DFT results

Calculations on monoclinic C2 N1 S3 Y6 (C2/m) with r²SCAN yield a volume-specific absorption cross-section σ_abs/V of a small sphere in H₂O (400–700 nm) of 12 μm²/μm³ and a volume-specific absorption cross-section σ_abs/V of a small sphere in H₂O (700–1350 nm) of 13 μm²/μm³.

With r²SCAN, we obtain for rhombohedral Ir8 Sc1 Y3 (R3m) a perceptual lightness L* of 86, a CIE 1976 a* coordinate of 3, a yellowness (b*) of -2 and a C* value in CIELAB color space of 3.

With r²SCAN, we obtain for tetragonal Cs2 Mg5 Sn3 (I4/mmm) an imaginary part of the interband dielectric function at 3 eV of 24 and an imaginary part of the interband dielectric function at 5 eV of 1.9.

Calculations on orthorhombic B2 Hf1 Mo1 (Amm2) with r²SCAN yield a mean atomic volume of 11 Å³ per atom.

Calculations on cubic Ni6 Sb1 Sc12 (Im-3) with r²SCAN yield a mean atomic volume of 19 Å³ per atom.

With r²SCAN, we obtain for monoclinic Ca1 O8 P2 Ti1 (C2/m) an energy separation ΔE to the next valence band of 0.25 eV.

With HSE06, we obtain for rhombohedral F6 Zn1 Zr1 (R-3) a calculated bandgap of 8.5 eV.

Calculations on triclinic C28H26Cu2N6S4 (P-1) with r²SCAN+rVV10 yield an elastic tensor component C24 of -1.8 GPa, an elastic tensor component C25 of -1.5 GPa, an elastic tensor component C26 of 5.3 GPa, an elastic tensor component C34 of -6.1 GPa, an elastic tensor component C35 of -9.5 GPa and an elastic tensor component C36 of 2.8 GPa.

Calculations on orthorhombic Ni5 Sn2 Y1 (Immm) with r²SCAN yield a density of states at the Fermi energy of 0.81 per eV per atom.

Calculations on orthorhombic S2 Si1 (I212121) with r²SCAN yield an E_f of -0.7 eV per atom. Experiment gives S2 Si1 (Ibam) a formation enthalpy of -250.6 kJ/mol, or -0.8658 eV/atom (298 K).

With r²SCAN, we obtain for orthorhombic Ca1 Ga2 O4 (Ama2) a slope of Eg versus pressure of 11.4 meV/GPa, a calculated derivative of the band gap with respect to ln V of -0.94 eV, a calculated logarithmic volume derivative of the minimum direct bandgap of -0.94 eV and a bulk modulus B of 82.4 GPa.

Calculations on hexagonal Cu3 Eu1 Ni2 (P6/mmm) with r²SCAN yield an absolute value of the nuclear quadrupole coupling constant of nickel of 11.3 MHz, a highest-frequency Ni NQR line of 5.66 MHz, a Cu-site Vzz of 4.78 ×10²¹ V/m², an EFG asymmetry parameter η at the Cu site of 0.69, an absolute value of the nuclear quadrupole coupling constant of copper of 25.4 MHz and a highest-frequency Cu NQR line of 13.7 MHz.

Calculations on monoclinic O9 Sn1 V3 (Cc) with r²SCAN+U yield a n(Sn 5s) per atom summed over filled states of 0.5, a Sn 5s-band center vs. VBM (occupied states) of -8.58 eV, a n(Sn 5p) per atom summed over filled states of 0.8, a Sn 5p-band center vs. VBM (occupied states) of -6.28 eV, a n(V 3d) per atom summed over filled states of 2.9 and a V 3d-band center vs. VBM (occupied states) of -5.16 eV.

Calculations on monoclinic Cl4 Ga1 Li1 (P21/c) with r²SCAN yield an energy separation ΔE to the next valence band of 0.00 eV.

With r²SCAN, we obtain for orthorhombic Ba1 Pt5 Si3 (Cmcm) an average Ba Bader charge of 1.35 e, an average Pt Bader charge of -0.94 e and an average Si Bader charge of 1.12 e.

With r²SCAN+rVV10, we obtain for C20H40CuN6O8 (P-1) an effective density of states at the valence band edge at 300 K of 3e+20 per cm³, an energy separation to the next valence band of the same spin of 0.70 eV and a ΔE to VB top of opposite spin of 0.23 eV.

With r²SCAN+rVV10, we obtain for tetragonal Rb2 S1 Sb2 Sc2 (I4/mmm) an imaginary part of the interband dielectric function at 3 eV of 7.2 and an imaginary part of the interband dielectric function at 5 eV of 4.0.

With r²SCAN+U shifted to the HSE06 gap, we obtain for cubic Gd1 O6 Sr2 U1 (Fm-3m) a direct absorption onset at α = 10 μm⁻¹ of 5.45 eV, an α_dir(589 nm) of 0.00 per μm and an ideal solar cell efficiency η (thickness L = 0.5 μm, direct absorption) of 0.1 %.

Calculations on hexagonal C2 Ga1 Mo2 Ti1 (P63/mmc) with r²SCAN yield an absolute value of the nuclear quadrupole coupling constant of molybdenum of 1.01 MHz, a highest-frequency Mo NQR line of 0.302 MHz, a Ga-site Vzz of -13.4 ×10²¹ V/m², an EFG asymmetry parameter η at the Ga site of 0.00, an absolute value of the nuclear quadrupole coupling constant of gallium of 55.5 MHz and a highest-frequency Ga NQR line of 27.8 MHz.

Calculations on tetragonal Ba1 N1 Rh1 (P42/mmc) with r²SCAN (remark: metallic, and in good metals electrons carry most of the heat) yield a bulk-to-shear modulus ratio of 2.36, a longitudinal wave velocity of 4.77 km s⁻¹, a shear wave velocity of 2.48 km s⁻¹, a Debye sound velocity vD of 2.78 km s⁻¹, a Debye temperature θD of 302 K and a κ_min of 0.72 W m-1 K-1.

Calculations on orthorhombic Al1 K1 Na2 O3 (Pnma) with r²SCAN yield an average K Bader charge of 0.80 e, an average Na Bader charge of 0.86 e, an average Al Bader charge of 2.54 e and an average O Bader charge of -1.68 e.

With r²SCAN, we obtain for tetragonal Co1 Mn1 Si2 Zr1 (I-4m2) a calculated bandgap of 0.0 eV.

With r²SCAN, we obtain for CaY3Mg2 (P4/mmm) a net magnetic moment μ of 0.0 μ_B/atom.

With r²SCAN shifted to the HSE06 gap, we obtain for orthorhombic H8 Mg2 Na2 Ru1 (Pbam) a refractive index along the a axis at 589 nm of 1.87, an index of refraction along b at a wavelength of 589 nm of 1.93 and a refractive index along the c axis at 589 nm of 1.99.